Computed values

wz-AlN:Ca,Ge with 8.33% Ca and 8.33% Ge as percentages of all cation sites, stress-free, one quasi-random Al40Ca4Ge4N48 cell, lowest unconstrained path found for polarization reversal in 48 formula units
functional: r²SCAN
remark: not checked against measurements
switching barrier: 76.3 meV per formula unit

wurtzite Al0.75Sc0.25N with Lu on 12.5% of the cation sites, stress-free, one quasi-random Al30Sc12Lu6N48 cell, lowest unconstrained path found for polarization reversal in 48 formula units
functional: HSE06 on r²SCAN+rVV10 geometries
remark: not checked against measurements
switching barrier: 56.1 meV per formula unit

Hf<sub>0.5</sub>Zr<sub>0.5</sub>O<sub>2</sub> (polar orthorhombic Pca2₁) doped with Y on 6.25% of the cation sublattice and charge-balanced by vacancies on 1.56% of O sites, (001) film at -2% biaxial strain, one quasi-random Hf15Zr15Y2O63 cell, uniform polarization reversal with the polar and spacer layers swapping roles
functional: HSE06 on r²SCAN+rVV10 geometries
remark: not checked against measurements
switching barrier: 48.3 meV per formula unit

Hf<sub>0.5</sub>Zr<sub>0.5</sub>O<sub>2</sub> (polar orthorhombic, Pca2_1) co-doped with Ga on 6.25% and Sc on 6.25% of cation sites, with charge-compensating vacancies on 3.12% of the O sublattice, stress-free, one quasi-random Hf14Zr14Ga2Sc2O62 cell, uniform polarization reversal through the tetragonal structure
functional: r²SCAN+rVV10
remark: not checked against measurements; a more distorted form of the stress-free polar phase is lower; includes an atom's hop to another site
switching barrier: 41.3 meV per formula unit
energy of the reversed state relative to the start, with the dopants left in place: 29.8 meV per formula unit
spontaneous polarization (half the charge switched along c): 44.1 μC/cm²